{"compound": "Ag2Cu2Al", "space_group": "R3m", "system": "+3.6% uniaxial strain along [0001]", "method": "GGA-PBEsol", "remark": "doubtful", "average lateral strain [%]": -1.029}
{"compound": "Ga5AlN6", "space_group": "R3", "system": "-1% uniaxial strain along [0001]", "method": "r2SCAN meta-GGA", "average lateral strain [%]": 0.201}
{"compound": "Zn2HfSnO6", "space_group": "R3", "system": "-1.5% uniaxial strain along [0001]", "method": "GGA-PBE", "average lateral strain [%]": 0.376}
{"compound": "SnSi7C8", "space_group": "R3m", "system": "+1% uniaxial strain along [11-20]", "method": "GGA-PBE", "average lateral strain [%]": -0.153}
{"compound": "Ba2ZrTiO6", "space_group": "P4/mmm", "system": "+1.5% uniaxial strain along [110]", "method": "r2SCAN meta-GGA", "average lateral strain [%]": -0.345}
{"compound": "Mg2SSe", "space_group": "P-4m2", "system": "-1% uniaxial strain along [110]", "method": "GGA-PBEsol", "average lateral strain [%]": 0.423}
{"compound": "Sn5STe4", "space_group": "I4/mmm", "system": "-1.5% uniaxial strain along [001]", "method": "GGA-PBE", "average lateral strain [%]": 0.097}
{"compound": "ScAl3O6", "space_group": "R3", "system": "+2.4% uniaxial strain along [0001]", "method": "GGA-PBEsol", "average lateral strain [%]": -0.457}
{"compound": "HfPtS2Se2", "space_group": "P3m1", "system": "+2% uniaxial strain along [1-100]", "method": "r2SCAN+D3(BJ)", "average lateral strain [%]": -0.536}
{"compound": "Fe6CoPt", "space_group": "P4/mmm", "system": "-2.4% uniaxial strain along [110]", "method": "GGA-PBE", "average lateral strain [%]": 0.901}
{"compound": "MgSnZn2O4", "space_group": "P-42m", "system": "+0.8% uniaxial strain along [001]", "method": "GGA-PBE", "average lateral strain [%]": -0.311}
{"compound": "BaPbTeSe", "space_group": "R3m", "system": "+0.5% uniaxial strain along [0001]", "method": "GGA-PBE", "average lateral strain [%]": -0.174}
{"compound": "AlInO3", "space_group": "R3c", "system": "-3% uniaxial strain along [11-20]", "method": "DFT-LDA", "average lateral strain [%]": 0.989}
{"compound": "Zr6FeTe2", "space_group": "P-62m", "system": "-3% uniaxial strain along [1-100]", "method": "GGA-PBEsol", "remark": "doubtful", "average lateral strain [%]": 0.956}
{"compound": "TiNbO4", "space_group": "I-4m2", "system": "-1.6% uniaxial strain along [110]", "method": "r2SCAN meta-GGA", "average lateral strain [%]": 0.704}
{"compound": "SnGeSi", "space_group": "P3m1", "system": "-3% uniaxial strain along [11-20]", "method": "r2SCAN meta-GGA", "average lateral strain [%]": 0.638}